Task: estimate the GGA-PBE result for cubic YAuCu4 (space group F-43m, No. 216) (+4.5% biaxial strain in the (001) plane).
Answer: volume per atom 15.9 Å³ per atom

Q: What does GGA-PBEsol give for tetragonal Sc2O2Se (space group I4/mmm, No. 139) (at 3 GPa)?
A: The volume per atom is 14.1 Å³ per atom.

Q: What does r²SCAN give for monoclinic ordered Ge0.375Si0.625 (space group Cm, No. 8) (-1.5% biaxial strain in the (100) plane)?
A: The volume per atom is 21.5 Å³ per atom.

Q: What does PET-OMAD-S (machine-learned potential) give for half-Heusler ZrCoBi?
A: The volume per atom is 19.3 Å³ per atom.